DFT results

compound	space group	case	method	N(E) within ~0.4 eV of EF [states/eV per atom]
As2Ga3In4Sb5	P1, no. 1	neutral point defect In_As (next to 4 Ga and 2 In), 28-atom cell	DFT-LDA	0.471
C2HfS2Sc3	P3m1, no. 156	point defect Te_S (next to 3 Hf and 3 Sc), 1 in 8	OFR2	0.280